First-principles data

a-In–Ga–Zn–O with cation ratio In:Ga:Zn = 3:2:1, Zn atom (neighbours O at 1.90, 2.05 and 2.08 Å; H at 1.66 Å; nearest metal Zn at 2.81 Å; 1.66 Å from the defect) at an O vacancy holding one H (charge -1; as H on metal; the missing O was bonded to 1 In, 1 Ga and 1 Zn; nearest metals In at 1.9 Å, Ga at 2.0 Å, Zn at 2.4 Å, In at 2.5 Å and Ga at 3.0 Å); LAK on r2SCAN geometries (remark: such values missed their lab check; a learned potential made the glass; it may ionize in a larger cell; metals trap two of the electrons, and in HSE06 such forms are almost never as stable as charge +1; includes a lasting rearrangement of the glass); ⁶⁷Zn quadrupolar coupling constant C_Q: 30.1 MHz; EFG tensor asymmetry: 0.46
gallium zinc oxide (amorphous, 1 Ga per 1 Zn), Zn atom (bonded to 4 O; 2.87 Å from the defect) at interstitial H (charge -1; as a hydroxyl; nearest metals Zn at 2.3 Å, Zn at 2.5 Å, Zn at 2.6 Å, Zn at 2.6 Å and Ga at 2.8 Å); LAK on r2SCAN geometries (remark: such values missed their lab check; a learned potential made the glass; metals trap two of the electrons); ⁶⁷Zn quadrupolar coupling constant C_Q: 10.0 MHz
indium zinc oxide (amorphous, 1 In per 5 Zn), Zn atom (bonded to 4 O; 2.27 Å from the defect) at interstitial H (charge -1; as a hydroxyl; nearest metals Zn at 2.3 Å, Zn at 2.3 Å, Zn at 2.5 Å, Zn at 2.5 Å and In at 2.6 Å); r²SCAN (remark: such values missed their lab check; a learned potential made the glass; it may ionize in a larger cell; metals trap two of the electrons, and in HSE06 such forms are almost never as stable as charge +1); ⁶⁷Zn quadrupolar coupling constant C_Q: -6.1 MHz; EFG tensor asymmetry: 0.49
gallium zinc oxide (amorphous, 1 Ga per 2 Zn), Zn atom (bonded to 4 O; to 3 O without the defect; 3.23 Å from the defect) at interstitial H (charge -1; as a hydroxyl; nearest metals Zn at 2.4 Å, Zn at 2.5 Å, Zn at 2.6 Å, Zn at 2.6 Å and Ga at 3.2 Å); HSE06 on r2SCAN geometries (remark: such values missed their lab check; a learned potential made the glass; metals trap two of the electrons, and in HSE06 such forms are almost never as stable as charge +1; includes a lasting rearrangement of the glass); ⁶⁷Zn quadrupolar coupling constant C_Q: 38.5 MHz
amorphous InGaZnO4 of low density (5.24 g/cm³), Zn atom (bonded to 4 O; 3.41 Å from the defect) at interstitial H (charge +1; as a hydroxyl; nearest metals Zn at 2.5 Å, Zn at 2.6 Å, Ga at 3.3 Å, Zn at 3.4 Å and In at 3.4 Å); LAK on r2SCAN geometries (remark: such values missed their lab check; a learned potential made the glass; includes a lasting rearrangement of the glass); ⁶⁷Zn quadrupolar coupling constant C_Q: 29.6 MHz
indium zinc oxide (amorphous, 1 In per 2 Zn), Zn atom (bonded to 4 O; 1.64 Å from the defect) at an O vacancy (charge +2; the missing O was bonded to 1 In and 3 Zn; nearest metals Zn at 1.6 Å, Zn at 2.2 Å, Zn at 2.2 Å, In at 3.2 Å and In at 3.3 Å); LAK on r2SCAN geometries (remark: such values missed their lab check; a learned potential made the glass; includes a lasting rearrangement of the glass); ⁶⁷Zn quadrupolar coupling constant C_Q: 23.7 MHz
a-In–Ga–Zn–O with cation ratio In:Ga:Zn = 1:1:2, Zn atom (bonded to 4 O; 3.53 Å from the defect) at an O vacancy (charge +2; the missing O was bonded to 1 Ga and 3 Zn; nearest metals Zn at 1.7 Å, Zn at 2.4 Å, Ga at 2.4 Å, Zn at 3.0 Å and Ga at 3.3 Å); r²SCAN (remark: such values missed their lab check; a learned potential made the glass; includes a lasting rearrangement of the glass); ⁶⁷Zn quadrupolar coupling constant C_Q: -16.0 MHz; EFG tensor asymmetry: 0.84
gallium zinc oxide (amorphous, 5 Ga per 1 Zn), Zn atom (bonded to 5 O; 2.77 Å from the defect) at an O vacancy (charge +2; the missing O was bonded to 2 Ga and 2 Zn; nearest metals Ga at 2.2 Å, Ga at 2.4 Å, Zn at 2.5 Å, Zn at 2.8 Å and Ga at 3.4 Å); r²SCAN (remark: such values missed their lab check; a learned potential made the glass); ⁶⁷Zn quadrupolar coupling constant C_Q: -9.9 MHz; EFG tensor asymmetry: 0.78
indium zinc oxide (amorphous, 5 In per 1 Zn), Zn atom (bonded to 5 O; 3.97 Å from the defect) at interstitial H (charge +1; as a hydroxyl; nearest metals Zn at 2.3 Å, Zn at 2.3 Å, In at 2.5 Å, In at 2.6 Å and In at 2.7 Å); r²SCAN (remark: such values missed their lab check; a learned potential made the glass); ⁶⁷Zn quadrupolar coupling constant C_Q: -20.6 MHz; EFG tensor asymmetry: 0.25
gallium zinc oxide (amorphous, 1 Ga per 5 Zn), Zn atom (bonded to 4 O; 2.81 Å from the defect) at interstitial H (charge +1; as a hydroxyl; nearest metals Zn at 2.4 Å, Ga at 2.5 Å, Zn at 2.6 Å, Ga at 2.6 Å and Zn at 2.8 Å); r²SCAN (remark: such values missed their lab check; a learned potential made the glass); ⁶⁷Zn quadrupolar coupling constant C_Q: 21.4 MHz; EFG tensor asymmetry: 0.72
gallium zinc oxide (amorphous, 2 Ga per 1 Zn), Zn atom (bonded to 3 O at 1.86 to 1.93 Å), pristine structure from quench run 8; LAK on r2SCAN geometries (remark: such values missed their lab check; a learned potential made the glass); ⁶⁷Zn quadrupolar coupling constant C_Q: 50.3 MHz
indium zinc oxide (amorphous, 1 In per 3 Zn), Zn atom (with a share of the trapped electrons; neighbours O at 1.92, 1.99 and 2.13 Å; nearest metal Zn at 2.39 Å; 1.83 Å from the defect) at an O vacancy with one H 3.9 Å away (charge -1; as H on metal; the missing O was bonded to 1 In and 3 Zn; the metals nearest to the vacant site are Zn at 1.5 Å, Zn at 1.7 Å, Zn at 1.8 Å, Zn at 2.6 Å and Zn at 2.9 Å); HSE06 on r2SCAN geometries (remark: such values missed their lab check; a learned potential made the glass; metals trap two of the electrons, and in HSE06 such forms are almost never as stable as charge +1); ⁶⁷Zn quadrupolar coupling constant C_Q: 25.1 MHz; EFG tensor asymmetry: 0.67
amorphous In-Zn oxide (In:Zn = 2:1), Zn atom (bonded to 4 O; 3.11 Å from the defect) at an O vacancy (charge 0; the missing O was bonded to 3 In; nearest metals In at 1.6 Å, In at 2.0 Å, In at 2.4 Å, Zn at 3.1 Å and In at 3.5 Å); LAK on r2SCAN geometries (remark: such values missed their lab check; a learned potential made the glass; the sign means little, as η is near 1); ⁶⁷Zn quadrupolar coupling constant C_Q: 17.4 MHz
amorphous In-Ga-Zn oxide (In:Ga:Zn = 1:2:1), Zn atom (bonded to 4 O; 3.84 Å from the defect) at an O vacancy holding one H (charge +1; as H on metal; the missing O was bonded to 1 In and 2 Ga; nearest metals Ga at 1.6 Å, Ga at 2.8 Å, In at 2.8 Å, In at 2.9 Å and Zn at 3.2 Å); HSE06 on r2SCAN geometries (remark: such values missed their lab check; a learned potential made the glass; the sign means little, as η is near 1); ⁶⁷Zn quadrupolar coupling constant C_Q: -15.1 MHz
indium zinc oxide (amorphous, 1 In per 1 Zn), Zn atom (bonded to 3 O; to 4 O without the defect; 1.80 Å from the defect) at an O vacancy (charge 0; the missing O was bonded to 1 In and 2 Zn; nearest metals In at 1.2 Å, Zn at 1.8 Å, Zn at 1.8 Å, In at 3.4 Å and Zn at 3.5 Å); LAK on r2SCAN geometries (remark: such values missed their lab check; a learned potential made the glass); ⁶⁷Zn quadrupolar coupling constant C_Q: -15.1 MHz
amorphous In-Ga-Zn oxide (In:Ga:Zn = 5:1:6), Zn atom (bonded to 4 O; 3.70 Å from the defect) at an O vacancy with one H 2.7 Å away (charge -1; as H on metal; the missing O was bonded to 1 In and 3 Zn; the metals nearest to the vacant site are Zn at 1.6 Å, Zn at 1.8 Å, In at 2.0 Å, Zn at 2.2 Å and Zn at 3.1 Å); r²SCAN (remark: such values missed their lab check; a learned potential made the glass; it may ionize in a larger cell; metals trap two of the electrons, and in HSE06 such forms are almost never as stable as charge +1; the sign means little, as η is near 1); ⁶⁷Zn quadrupolar coupling constant C_Q: -18.4 MHz; EFG tensor asymmetry: 0.92